Simulation summary

When monoclinic CsRbBeI₄ (P2₁/m) is calculated with r²SCAN+rVV10 shifted to the HSE06 gap, the onset of direct absorption at 1 per μm is 5.22 eV, the computed onset above band gap is 0.19 eV, the onset of direct absorption at 10 per μm is 5.59 eV, the direct absorption at 589 nm is 0.00 per μm and the efficiency of an ideal solar cell 0.5 μm thick by direct absorption is 0.0 %.